Calculated properties

| formula | space group | theory | result |
|---|---|---|---|
| RbNi2Se3 | R-3m | r²SCAN | average Rb Bader charge 0.81 e; average Ni Bader charge 0.39 e; average Se Bader charge -0.53 e |
| KPdHfF7 | Pnna | r²SCAN | average K Bader charge 0.92 e; average Pd Bader charge 1.37 e; average Hf Bader charge 2.91 e; average F Bader charge -0.74 e |
| triclinic CuPuF6 | No. 2 | r²SCAN+U | average Cu Bader charge 1.47 e; average Pu Bader charge 2.78 e; average F Bader charge -0.71 e |
| monoclinic La6Ir3Cu | No. 11 | r²SCAN | average La Bader charge 1.24 e; average Ir Bader charge -2.05 e; average Cu Bader charge -1.31 e |
| monoclinic La2IrZn3 | No. 8 | r²SCAN | average La Bader charge 1.37 e; average Ir Bader charge -1.61 e; average Zn Bader charge -0.38 e |
| rhombohedral Sr4In3 | No. 148 | r²SCAN | average Sr Bader charge 1.23 e; average In Bader charge -1.63 e |
| La6Mg3N | R-3m | r²SCAN | average La Bader charge 0.53 e; average Mg Bader charge -0.46 e; average N Bader charge -1.81 e |
| rhombohedral Pd3RhTe6 | No. 146 | r²SCAN | average Pd Bader charge -0.13 e; average Rh Bader charge -0.17 e; average Te Bader charge 0.09 e |
| rhombohedral Tl3Bi3NpS8 | No. 166 | r²SCAN+rVV10 | average Tl Bader charge 0.63 e; average Bi Bader charge 1.36 e; average Np Bader charge 2.01 e; average S Bader charge -1.00 e |
| orthorhombic LaScCu10 | No. 47 | r²SCAN | average La Bader charge 1.47 e; average Sc Bader charge 1.66 e; average Cu Bader charge -0.31 e |
| tetragonal CaRu2As2 | No. 139 | r²SCAN | average Ca Bader charge 1.44 e; average Ru Bader charge -0.33 e; average As Bader charge -0.39 e |
| monoclinic LaHfSe3 | No. 12 | r²SCAN+rVV10 | average La Bader charge 1.70 e; average Hf Bader charge 1.93 e; average Se Bader charge -1.21 e |
| orthorhombic Ca2PtO4 | No. 74 | r²SCAN | average Ca Bader charge 1.56 e; average Pt Bader charge 1.54 e; average O Bader charge -1.17 e |
| orthorhombic Sc3MgAg | No. 63 | r²SCAN | average Mg Bader charge 0.01 e; average Ag Bader charge -2.72 e |
| trigonal SrLaTe2 | No. 164 | r²SCAN+rVV10 | average Sr Bader charge 1.46 e; average La Bader charge 1.51 e; average Te Bader charge -1.49 e |
| monoclinic RbAgScCl5 | No. 15 | r²SCAN+rVV10 | average Rb Bader charge 0.88 e; average Ag Bader charge 0.61 e; average Sc Bader charge 2.02 e; average Cl Bader charge -0.70 e |
| tetragonal Fe2MnAl | No. 99 | r²SCAN | average Fe Bader charge -0.40 e; average Mn Bader charge -0.11 e; average Al Bader charge 0.91 e |
| hexagonal Cu3Zn | No. 194 | r²SCAN | average Cu Bader charge -0.08 e; average Zn Bader charge 0.23 e |
| orthorhombic Sc6Pt2In | No. 71 | r²SCAN | average Sc Bader charge 1.25 e; average Pt Bader charge -2.62 e; average In Bader charge -2.26 e |
| hexagonal Ba5Cr3O12F | No. 173 | r²SCAN+U | average Ba Bader charge 1.65 e; average Cr Bader charge 2.06 e; average O Bader charge -1.13 e; average F Bader charge -0.86 e |
| tetragonal Sr2MgRh4Ge3 | No. 115 | r²SCAN | average Sr Bader charge 1.38 e; average Mg Bader charge 1.52 e; average Rh Bader charge -1.00 e; average Ge Bader charge -0.10 e |
| orthorhombic Mg5CuAu6 | No. 71 | r²SCAN | average Mg Bader charge 1.62 e; average Cu Bader charge 0.28 e; average Au Bader charge -1.40 e |
| tetragonal La2RhIn6Sn2 | No. 123 | r²SCAN | average La Bader charge 1.28 e; average Rh Bader charge -0.98 e; average In Bader charge -0.03 e; average Sn Bader charge -0.70 e |
| rhombohedral K4Np3VTe8 | No. 166 | r²SCAN+rVV10 | average K Bader charge 0.79 e; average Np Bader charge 1.68 e; average V Bader charge 1.15 e; average Te Bader charge -1.17 e |